DFT results

Cu(111) (Fm-3m)/MoS2(0001) (R3m) interface | r2SCAN+rVV10 with HSE06 band edges (remark: this method failed a lab check: a barrier's change between two metals on one substrate) | electron barrier 0.423 eV | hole barrier 0.988 eV
Pt(100) (Fm-3m)/GaN(100) (F-43m) interface, coincidence cell 2 | r2SCAN+rVV10 with HSE06 band edges (remark: this method failed a lab check: a barrier's change between two metals on one substrate) | electron barrier 1.07 eV | hole barrier 1.94 eV; vs expt.: Pt on GaN: Schottky barrier for electrons = 0.99 eV (n-GaN, conventionally cleaned, Au-capped Pt, effective barrier, ideality factor 1.4-1.6, forward I-V), Schottky barrier for holes = 1.4 eV (chemically cleaned, air-exposed surface, SXPS)